TiSn2Te6 in P-31m by HSE06+D3(BJ) -> energy of formation -0.31 eV/atom
Ba2Ru2RhAuB4 in C222 by PET-OMat-S (machine-learned potential) -> energy of formation -0.24 eV/atom